{"compound": "the gas-phase ion-pair formation e⁻ + ZnCl(NEt2) → ZnCl⁻ + NEt2⁺ (rearranged) + e⁻", "method": "r²SCAN-D4//ωB97X-D3(BJ)", "remark": "not checked against measurements", "0 K thermochemical threshold energy [eV]": 6.00}
{"compound": "gas-phase dissociative electron attachment e⁻ + ZrF(NMe2) → ZrF + NMe2⁻", "method": "ωB97M-V//ωB97X-D3(BJ)", "remark": "not checked against measurements; a ground state's spin is unsure", "0 K thermochemical threshold energy [eV]": 3.20}